Calculated properties

Task: estimate the GGA-PBEsol result for the solute element Bi at the (100)-oriented free surface of cubic Cu (copper) (space group #225) (unreconstructed vicinal (9 -1 1) surface, steps along [011], terrace width 11.4 Å, one Bi per 7.6 Å of step length, Bi adatom attached to the step).
Answer: height h above the ideal (unrelaxed) step edge 0.28 Å, signed horizontal distance from the ideal, unrelaxed step edge (downhill positive) 2.58 Å and nearest Bi–Cu separation 2.68 Å